- Ba3Al3N5 (space group No. 2): r2SCAN+rVV10 calculated density 5.29 g/cm3, energy relative to competing phases 40 meV atom⁻¹, cohesive energy per atom 5.05 eV per atom